Al1 Ni1 (Pm3̄m), iron diffusion by exchange with a vacancy, replacing nickel, with a nickel-site vacancy as its partner; r²SCAN (remark: not checked against measurements); Eb(solute–vacancy), with Eb > 0 for attraction: 0.03 eV
β-Si₃N₄(0001) with NH₂ and NH coverages of 6.0 and 6.0 nm⁻², band of the antisymmetric Si-C stretch of CH3 bonded to Si (mixed with the rock of CH3 bonded to Si; one mode per cell) at the reacting site after the step N-H* + SiMe3Cl → N-SiMe3* + HCl, cell area 1.5 nm²; rev-vdW-DF2 (remark: not checked against measurements; the product may have lower forms); IR intensity per cell with the field normal to the surface: 0.2 km/mol
GaN with dual cation substitution by Zn (16.7%) and Zr (16.7%) in the layered-hexagonal (h-BN-type) phase, layers held planar, zero pressure, one Ga₃₂Zn₈Zr₈N₄₈ SQS; LDA (remark: not checked against measurements); E − Ewz: 269.2 meV per formula unit
low-density a-InGaZnO₄ (ρ = 5.53 g/cm³), O atom (bonded to 3 In; 2.01 Å from the defect) at interstitial H (charge -1; as a hydroxyl; nearest metals Zn at 2.4 Å, Zn at 2.6 Å, In at 2.8 Å, Zn at 3.2 Å and In at 3.3 Å); r²SCAN (remark: such values missed their lab check; a learned potential made the glass; metals trap two of the electrons, and in HSE06 such forms are almost never as stable as charge +1); C_Q(¹⁷O): 4.55 MHz; EFG asymmetry parameter η: 0.86
zinc-blende ZnSe (F-43m), Be on Zn's site, neutral, 1e20 defects/cm³; r²SCAN + T-matrix and Boltzmann transport (remark: this method missed its lab check; a lower structure may have been missed; this charge state may not be the stable one); mean defect-induced phonon scattering rate at 0.5 THz: 0.023 ns⁻¹; mean defect-induced phonon scattering rate at 1 THz: 0.52 ns⁻¹; mean defect-induced phonon scattering rate at 1.5 THz: 4.0 ns⁻¹; mean defect-induced phonon scattering rate at 2 THz: 18 ns⁻¹; mean defect-induced phonon scattering rate at 3 THz: 58 ns⁻¹
bare tungsten(110), FC6H4NH2 adsorbed, 1.13 nm² supercell; transition-state theory on rev-vdW-DF2//r²SCAN+rVV10 (remark: this method missed its lab check on desorption); Arrhenius activation energy Ea,des for desorption of the intact molecule, T = 250 °C: 3.08 eV; log10 k_des (k_des in s⁻¹) for desorption of the intact molecule at 150 °C: -17.0; log10 k_des (k_des in s⁻¹) for desorption of the intact molecule at 250 °C: -10.0; log10 k_des (k_des in s⁻¹) for desorption of the intact molecule at 350 °C: -5.3; log10 k_des (k_des in s⁻¹) for desorption of the intact molecule at 450 °C: -1.9
SiClN(C(CH₃)(NCH(CH₃)₂))(CH(CH₃)₂)* dissociation to SiCl* + iPr-MeAMD* over the nickel-terminated (100) facet of δ-Ni₂Si (lattice constants b < a < c), iPr-amd: N,N'-diisopropylacetamidinate; r²SCAN+rVV10//rev-vdW-DF2 (remark: not checked against measurements); reaction energy with each species adsorbed separately: 0.39 eV
monoclinic ZrO2 (P21/c), C on O's site next to N on O's site, in its lowest form at each charge; r²SCAN (remark: not checked against measurements); relaxation volume for q = +1, EF at the VBM: 2.5 Å^3; defect relaxation volume in charge state +1 at EF = E_CBM: 2.6 Å^3; biaxial strain coefficient of the formation energy ((001) plane, tensile strain positive) in charge state +1, Fermi energy at the valence-band maximum: 45 meV/%; first derivative of the defect formation energy with respect to tensile strain, [100] uniaxial stress, q = +1, Fermi level pinned at the top of the valence band: -16 meV/%
Mg at the Mo(110)/α-quartz SiO₂(0001) coincidence interface with O-terminated SiO₂, area per solute 1.19 nm², supercell with 17:6 surface cells, rotation angle 4.7°, in-plane strains in SiO₂ of -0.9% and -4.3%; RPBE (remark: the same calculation in r2SCAN missed its lab check; an idealized interface, with no sites tried inside the SiO2; the partner has distorted; the conductor would break within itself first; the fracture surfaces are metastable; the bare oxygen-rich face may have a lower form); Rice-Wang change in work of separation per solute atom, solute on the Mo fracture surface (negative if embrittling): -0.94 eV
c-CCHCH(O)CHCH/Mo(321); r²SCAN+rVV10//rev-vdW-DF2 (remark: the same calculation in rev-vdW-DF2 missed its lab check); E_f [H₂O(g)/CH₄(g)/H₂(g) reference]: 4.32 eV
non-crystalline Al₂O₃ carrying 7.2 OH per nm² of surface, C atom (bonded to 2 H, C and S) of intact adsorbed EtSH, coverage = 0.90/nm2; PBEsol ΔSCF on r²SCAN+rVV10 geometries (remark: not checked against measurements; one small patch, and a learned potential made the glass; the surface is metastable, as it has a lower form); core-level C 1s binding-energy shift (relative to C bonded to 2 H, C and S in gaseous EtSH): -0.37 eV
La-doped monoclinic Hf₀.₅Zr₀.₅O₂ (P21/c) with La on 12.5% of cation sites and charge-compensating vacancies on 3.12% of O sites, lattice-matched to the polar phase's (001) plane under +2% biaxial strain, own minimum-energy orientation, cation disorder from a single Hf₁₄Zr₁₄La₄O₆₂ SQS; r²SCAN+rVV10; density ρ: 7.642 g/cm3; effective phonon frequency of the polar modes: 318 cm⁻¹
[Pt(NH₃)(H₂O)₃]2+ = [Pt(NH₃)(OH)(H₂O)₂]+ + H+ (aqueous); ωB97M-V/SMD//B3LYP-D4 with no outer waters and a literature proton hydration energy (remark: this method missed its lab check; the method's mean absolute error on like measurements is 4.1 log units); dissociation constant (pKa, 25 °C): -1.6; standard free energy of reaction (ΔG°_r, 25 °C): -8.9 kJ/mol
gaseous GeH3I; PBE0-D3(BJ); central-atom-to-ligand Ge-H distance: 1.522 angstrom; central-atom-to-ligand Ge-I distance: 2.515 angstrom; intrinsic atomic orbital (IAO) charge of the central Ge atom: 0.39 e; q(Ge) of the central atom from Bader analysis: 1.33 e
4H-SiC, arsenic-oxygen pair (As(Si)–O(C)), 4H polytype, charge +2, spin 1/2, on the hexagonal site of C and the quasi-cubic site of Si, about Cs symmetry, nucleus: Si with 4 C at 1.87 to 1.89 Å, 2.98 Å from the atom with the most spin; HSE06; local spin population from Voronoi analysis: 0.023 electrons; atomic s spin population ρs (PAW sphere): 0.002 electrons; integrated p spin density inside the atomic PAW sphere: 0.007 electrons; atomic d spin population ρd (PAW sphere): 0.006 electrons
B2 Rh3 Y1 (P6/mmm), r2SCAN-optimized geometry; LAK + Boltzmann transport with a constant mean free path (remark: not checked against measurements); transverse orbital magnetoresistance Δρ/ρ at Bλ = 100 T nm (averaged over three axes): 1.3 %; transverse orbital magnetoresistance Δρ/ρ at Bλ = 1000 T nm (averaged over three axes): 45 %; three-axis-averaged longitudinal orbital magnetoresistance at Bλ = 100 T·nm: 0.59 %; three-axis-averaged longitudinal orbital magnetoresistance at Bλ = 1000 T·nm: 15 %